Computed values

| formula | symmetry | functional | result |
|---|---|---|---|
| NiRh2Ga3 | P4/mmm | DFT (PBEsol) | frequency of the lowest Γ-point optical mode (negative values denote imaginary frequencies) 81.68 1/cm; ab-plane electron-phonon resistivity at 300 K 24.00 μΩ-cm; e-ph resistivity at 300 K (I ∥ c) 31.56 μΩ-cm; electron-phonon mass enhancement parameter λ 0.523; 300 K electron mean free path 7.203 nm |
| Pb2HgSeTe2 | Imm2 | PET-OMat-S (machine-learned potential) | frequency of the lowest Γ-point optical mode (negative values denote imaginary frequencies) -26.71 1/cm |